Calculated properties

1. Rb2CuMgCl5 (Cmc21): r2SCAN+rVV10 size of the Mg NMR quadrupolar coupling C<sub>Q</sub> 4.68 MHz, Mg NQR frequency ν<sub>NQR</sub> (highest line) 1.30 MHz